Computed values

the gas-phase reaction MoCpMe(CO)3 + NH3 → MoCp(NH2)(CO)3 + CH4; transition-state theory on CCSD(T)//PBE0-D3(BJ) (remark: not checked against measurements; the barrier from the reactants' complex may be much higher); log10 of the rate per molecule in s⁻¹ at a co-reactant partial pressure of 100 Pa and 200 °C -23.1; log10 of the rate per molecule in s⁻¹ at a co-reactant partial pressure of 100 Pa and 300 °C -18.6; log10 of the rate per molecule in s⁻¹ at a co-reactant partial pressure of 100 Pa and 400 °C -15.3
interstitial H in amorphous In-Ga oxide (In:Ga = 1:1), 180-atom sample no. 5, Fermi level at the conduction band minimum, against ½H2; HSE06 (relaxed in HSE06) (remark: a learned potential made the glass; not checked against measurements; includes a lasting rearrangement of the glass); defect formation energy at the lowest-energy site (q = -1, OH beside two trapped electrons) 0.16 eV
the reaction CH3O* → CH3* + O* on Al/Co-terminated CoAl(110); harmonic transition-state theory on rev-vdW-DF2 (remark: this method missed its lab check on barriers); decadic logarithm of the forward rate coefficient in s⁻¹ at 200 °C -1.4; decadic logarithm of the forward rate coefficient in s⁻¹ at 300 °C 1.2; decadic logarithm of the forward rate coefficient in s⁻¹ at 400 °C 3.0; log10 of the reverse reaction rate per site in s⁻¹ at unit coverages and 300 °C -5.3
amorphous mixed oxide of indium, gallium and zinc in the atomic proportions 5:1:6, O atom (neighbours Zn at 1.91 Å (which has 4 O), Zn at 1.98 Å (4 O), In at 2.10 Å (4 O); 1.74 Å from the defect) at an O vacancy (charge +2; the missing O was bonded to 2 In and 2 Zn; nearest metals In at 2.2 Å, Zn at 2.2 Å, Zn at 2.2 Å, In at 2.3 Å and Zn at 3.6 Å), broadening width 1 eV, energies corrected to reproduce the experimental peak in ZnO; r2SCAN with half a core hole (remark: not checked against measurements; a learned potential made the glass; includes a lasting rearrangement of the glass); O K-edge absorption intensity at the top of peak 1 of 5 (as a cross section) 1.09 Mb; σ_abs at O K-edge peak 2 of 5 0.90 Mb; σ_peak (O K-edge XAS, peak 3 of 5) 0.61 Mb; absolute height of the 4th of 5 oxygen K-edge XAS peaks 0.57 Mb; absolute height of the 5th of 5 oxygen K-edge XAS peaks 0.57 Mb
body-centered cubic Mo, substitutional W atom; RPBE (remark: the same calculation in PBEsol missed its lab check); relaxation volume 0.3 Å³; slope of the defect formation energy versus biaxial strain in the (110) plane (tensile positive) -6 meV/%; strain derivative of the defect formation energy under uniaxial tension along [100] -3 meV/%
gas-phase W(N2)⁺ production via e⁻ + W(CO)(N2) → W(N2)⁺ + CO + 2e⁻; ωB97M-V//ωB97X-D3(BJ) (remark: not checked against measurements; a ground state's spin is unsure); minimum energy thermochemically required for the reaction at 0 K 8.05 eV
CHC(ads) → CH(ads) + C(ads) on mixed-terminated (Ni/Si) NiSi(111); harmonic transition-state theory on optB88-vdW//rev-vdW-DF2 (remark: the same calculation in rev-vdW-DF2 missed its lab check on barriers; the surface itself rearranges; the saddle has no imaginary mode on a rigid slab; the barrier may be too low, as DFT didn't follow the whole path); log10 of the reverse reaction rate per site in s⁻¹ at unit coverages and 300 °C -1.6
aqueous-phase reaction of H3PO4 with GeH(GeH3)2–OH (germanium cluster model) that breaks the Ge–O bond, microsolvated by 3 extra waters, 1 mol/L etchant, associative route; LC-ωPBE-D3(BJ)/SMD//B3LYP-D4 (remark: this method missed its lab check; rough, as its top isn't a saddle); Gibbs free energy barrier at 25 °C (largest rise from the reactants or any preceding minimum) 44.8 kJ mol⁻¹; log10 of the Eyring rate constant per bond (s⁻¹) at 25 °C and 1 M etchant 4.9
the gas-phase dissociative electron attachment e⁻ + GaH2(NH2) → GaH(NH2)⁻ + H; B2GP-PLYP-D3(BJ)//ωB97X-D3(BJ) (remark: not checked against measurements); minimum energy thermochemically required for the reaction at 0 K 2.29 eV
LaF3 bulk phase (P-3c1), etch reaction LaF3(s) + CH3COOH(g) → LaF2(CH3COO)(g) + HF(g); HSE06-D3(BJ)//r2SCAN+rVV10 (remark: only r2SCAN+rVV10 has a lab check's verdict); ΔE_rxn per atom removed (overall reaction) 4.16 eV
gaseous In(O2CH)⁻, doublet, anion of: (formato)indium; ωB97X-D3(BJ); length of the shortest bond between central In and ligand O 2.536 Å; longest centre–ligand distance r_max(In–O) 2.544 Å; angle subtended at In by two O atoms 52 degrees
gas-phase dissociative electron attachment e⁻ + ZrCpF3 → ZrCpF2⁻ + F; ωB97M-V//ωB97X-D3(BJ) (remark: not checked against measurements); minimum energy thermochemically required for the reaction at 0 K 6.00 eV